When the reaction O-H* + B2H6 → O-BH2* + BH3* + H2 (with further changes of bonds) on OH-terminated amorphous SiO2 (4.1 OH nm⁻²) (10 Pa gas pressure, 1.45 nm² cell) is calculated with transition-state theory on ωB97M-V//r²SCAN+rVV10 (remark: r2SCAN+rVV10 missed its lab check on sticking probabilities; one patch of a glass that a learned potential made; other bonds change too; the slab has a lower form), the Arrhenius activation energy referenced to the adsorbed state at 250 °C is 0.96 eV, the log10[k(250 °C)/s⁻¹] for the adsorbed precursor state reacting is 1.9, the base-10 logarithm of the reverse rate coefficient in s⁻¹ at 250 °C is 2.3 and the log10 of the reactive sticking coefficient at 250 °C is -9.7.